DFT results

amorphous In-Ga-O with In:Ga = 2:1, Ga atom (bonded to 5 O; to 4 O without the defect; 2.42 Å from the defect) at interstitial H (charge -1; as a hydroxyl; nearest metals Ga at 2.4 Å, In at 2.7 Å, In at 2.8 Å, Ga at 2.8 Å and In at 3.0 Å) by HSE06 on r2SCAN geometries (remark: such values missed their lab check; a learned potential made the glass; it may ionize in a larger cell; metals trap two of the electrons, and in HSE06 such forms are almost never as stable as charge +1; the sign means little, as η is near 1) -> ⁷¹Ga C_Q 20.0 MHz
amorphous In-Ga-O with In:Ga = 1:2, Ga atom (bonded to 4 O at 1.81 to 1.87 Å), sample 4, generated by quenching, no defect introduced by HSE06 on r2SCAN geometries (remark: such values missed their lab check; a learned potential made the glass) -> ⁷¹Ga C_Q 19.2 MHz
amorphous In-Ga-Zn oxide (In:Ga:Zn = 1:4:1), Ga atom (bonded to 5 O; to 4 O without the defect; 2.48 Å from the defect) at an O vacancy holding two H (charge +2; as one H on metal and a hydroxyl; the missing O was bonded to 2 Ga and 1 Zn; nearest metals Ga at 1.8 Å, Ga at 1.9 Å, Zn at 2.6 Å, Ga at 2.9 Å and Ga at 3.7 Å) by HSE06 on r2SCAN geometries (remark: such values missed their lab check; a learned potential made the glass) -> ⁷¹Ga C_Q 13.5 MHz
amorphous In-Ga-O with In:Ga = 1:5, Ga atom (with a share of the trapped electrons; neighbours O at 1.92, 1.93, 1.97 and 2.11 Å; nearest metal Ga at 2.50 Å; 1.78 Å from the defect) at an O vacancy holding one H (charge -1; as H on metal; the missing O was bonded to 3 Ga; nearest metals Ga at 1.8 Å, Ga at 1.8 Å, Ga at 2.0 Å, Ga at 3.3 Å and Ga at 3.6 Å) by DFT (r2SCAN) (remark: such values missed their lab check; a learned potential made the glass; metals trap two of the electrons, and in HSE06 such forms are almost never as stable as charge +1) -> ⁷¹Ga C_Q 23.4 MHz, quadrupole asymmetry parameter η 0.78
amorphous Ga-Zn-O with Ga:Zn = 2:1, Ga atom (bonded to 4 O at 1.83 to 1.89 Å) (the higher in coupling of 2 such), sample 3, generated by quenching, no defect introduced by DFT (r2SCAN) (remark: such values missed their lab check; a learned potential made the glass) -> ⁷¹Ga C_Q -10.4 MHz, quadrupole asymmetry parameter η 0.46
a-Ga$_2$O$_3$, Ga atom (neighbours O at 1.90, 1.94, 1.96, 1.96 and 1.98 Å; nearest metal Ga at 2.88 Å; 2.7 Å from the defect) at an O vacancy (charge +2; the missing O was bonded to 4 Ga; nearest metals Ga at 2.0 Å, Ga at 2.1 Å, Ga at 2.5 Å, Ga at 2.7 Å and Ga at 3.1 Å) by HSE06 on r2SCAN geometries (remark: such values missed their lab check; a learned potential made the glass) -> ⁷¹Ga C_Q 18.5 MHz, quadrupole asymmetry parameter η 0.03
amorphous In-Ga-Zn-O (In:Ga:Zn = 2:1:3), Ga atom (bonded to 5 O at 1.87 to 2.06 Å), sample 6, generated by quenching, no defect introduced by DFT (r2SCAN) (remark: such values missed their lab check; a learned potential made the glass) -> ⁷¹Ga C_Q -12.5 MHz, quadrupole asymmetry parameter η 0.20
amorphous Ga-Zn-O with Ga:Zn = 5:1, Ga atom (bonded to 4 O; 3.81 Å from the defect) at an O vacancy (charge 0; the missing O was bonded to 3 Ga; nearest metals Ga at 1.5 Å, Ga at 1.8 Å, Ga at 2.4 Å, Zn at 3.2 Å and Ga at 3.5 Å) by LAK on r2SCAN geometries (remark: such values missed their lab check; a learned potential made the glass) -> ⁷¹Ga C_Q -19.4 MHz
amorphous In-Ga-Zn-O (In:Ga:Zn = 1:3:6), Ga atom (bonded to 4 O; 3.08 Å from the defect) at an O vacancy with one H 2.3 Å away (charge -1; as H on metal; the missing O was bonded to 1 Ga and 3 Zn; the metals nearest to the vacant site are Ga at 1.5 Å, Zn at 1.7 Å, Zn at 1.7 Å, Zn at 2.6 Å and In at 3.4 Å) by DFT (r2SCAN) (remark: such values missed their lab check; a learned potential made the glass; metals trap two of the electrons, and in HSE06 such forms are almost never as stable as charge +1) -> ⁷¹Ga C_Q -16.2 MHz, quadrupole asymmetry parameter η 0.76
a-InGaZnO$_4$, Ga atom (bonded to 4 O; 3.91 Å from the defect) at an O vacancy holding one H (charge -1; as H on metal; the missing O was bonded to 2 In and 2 Zn; nearest metals Zn at 1.8 Å, Zn at 2.0 Å, In at 2.1 Å, In at 2.6 Å and Zn at 3.8 Å) by LAK on r2SCAN geometries (remark: such values missed their lab check; a learned potential made the glass; it may ionize in a larger cell; metals trap two of the electrons, and in HSE06 such forms are almost never as stable as charge +1) -> ⁷¹Ga C_Q -12.0 MHz
amorphous In-Ga-O with In:Ga = 1:1, Ga atom (bonded to 4 O; 3.43 Å from the defect) at an O vacancy holding two H (charge +2; as one H on metal and a hydroxyl; the missing O was bonded to 3 Ga; nearest metals Ga at 1.9 Å, Ga at 2.0 Å, Ga at 2.4 Å, In at 3.3 Å and Ga at 3.3 Å) by DFT (r2SCAN) (remark: such values missed their lab check; a learned potential made the glass; the sign means little, as η is near 1) -> ⁷¹Ga C_Q -21.6 MHz, quadrupole asymmetry parameter η 0.91
amorphous In-Ga-Zn oxide (In:Ga:Zn = 2:3:1), Ga atom (bonded to 4 O; to 5 O without the defect; 3.99 Å from the defect) at an O vacancy (charge +2; the missing O was bonded to 1 In and 2 Ga; nearest metals Ga at 1.9 Å, Ga at 2.3 Å, In at 2.5 Å, In at 3.0 Å and Ga at 3.2 Å) by HSE06 on r2SCAN geometries (remark: such values missed their lab check; a learned potential made the glass) -> ⁷¹Ga C_Q -22.3 MHz
amorphous In-Ga-Zn-O (In:Ga:Zn = 2:1:2), Ga atom (bonded to 4 O at 1.80 to 1.89 Å), sample 7, generated by quenching, no defect introduced by HSE06 on r2SCAN geometries (remark: such values missed their lab check; a learned potential made the glass) -> ⁷¹Ga C_Q 15.9 MHz
amorphous Ga-Zn-O with Ga:Zn = 1:1, Ga atom (bonded to 4 O at 1.81 to 1.87 Å), sample 3, generated by quenching, no defect introduced by HSE06 on r2SCAN geometries (remark: such values missed their lab check; a learned potential made the glass) -> ⁷¹Ga C_Q 14.8 MHz
amorphous In-Ga-Zn oxide (In:Ga:Zn = 1:2:1), Ga atom (bonded to 4 O at 1.81 to 1.86 Å), defect-free, quenched sample 5 by DFT (r2SCAN) (remark: such values missed their lab check; a learned potential made the glass) -> ⁷¹Ga C_Q -10.4 MHz, quadrupole asymmetry parameter η 0.79
amorphous In-Ga-Zn oxide (In:Ga:Zn = 3:2:1), Ga atom (bonded to 4 O at 1.82 to 1.85 Å), defect-free, quenched sample 5 by HSE06 on r2SCAN geometries (remark: such values missed their lab check; a learned potential made the glass) -> ⁷¹Ga C_Q -7.8 MHz
amorphous In-Ga-Zn oxide (In:Ga:Zn = 4:1:1), Ga atom (neighbours O at 1.82, 1.85, 1.88 and 1.90 Å; nearest metal Zn at 2.90 Å; 2.59 Å from the defect) at interstitial H (charge +1; as a hydroxyl; nearest metals Ga at 2.6 Å, In at 2.6 Å, In at 2.8 Å, In at 3.0 Å and In at 3.3 Å) by LAK on r2SCAN geometries (remark: such values missed their lab check; a learned potential made the glass; the structure isn't a minimum in HSE06; includes a lasting rearrangement of the glass) -> ⁷¹Ga C_Q 20.6 MHz, quadrupole asymmetry parameter η 0.39
amorphous In-Ga-Zn-O (In:Ga:Zn = 1:3:2), Ga atom (bonded to 5 O and 1 H; to 5 O without the defect; 2.15 Å from the defect) at an O vacancy holding two H (charge +2; as one H on metal and a hydroxyl; the missing O was bonded to 1 Ga and 3 Zn; nearest metals Zn at 1.8 Å, Zn at 1.9 Å, Ga at 2.2 Å, Zn at 2.9 Å and Ga at 3.3 Å) by LAK on r2SCAN geometries (remark: such values missed their lab check; a learned potential made the glass) -> ⁷¹Ga C_Q 31.6 MHz